| formula | symmetry | theory | effective density of valence states at 300 K [per cm³] | distance to the next valence band of its spin [eV] | distance to the valence top of the other spin [eV] |
|---|---|---|---|---|---|
| Ti6CCl12 | P1, No. 1 | r2SCAN+U | 9.9e+20 | 0.22 | 0.02 |
| CuMn4O8 | C2/m | r2SCAN+U | 6e+19 | 0.36 | 0.69 |
| NiCO4 | P2_1, No. 4 | r2SCAN+U | 1.3e+21 | 0.00 | 0.01 |
| chlorothionite K2CuSO4Cl2 | - | r2SCAN meta-GGA | 6.9e+20 | 0.00 | 0.04 |
| RbCrC2O6 | R-3, No. 148 | r2SCAN+U | 1.3e+21 | 0.00 | 0.49 |
| MnZn2SiO6 | P2_1, No. 4 | r2SCAN+U | 4.8e+20 | 0.00 | 0.36 |
| BaMnVF7 | C2/c | r2SCAN+U | 9.2e+20 | 0.00 | 2.77 |
| CsPuTe2 | R-3m | r2SCAN+rVV10 | 4.9e+18 | 0.67 | 1.08 |
| C12H8Cl2CoN4S2 | P-1, No. 2 | r2SCAN+rVV10 | 3.2e+20 | 0.30 | 0.33 |
| Na2GaMoF8 | Cmmm | r2SCAN+U | 1e+21 | 0.00 | 2.83 |
| Mn4SrO8 | C2/m, No. 12 | r2SCAN+U | 4.7e+19 | 0.02 | 1.59 |
| C28H20CuN6O8S2 | P-1, No. 2 | r2SCAN+rVV10 | 4.6e+20 | 0.06 | 0.03 |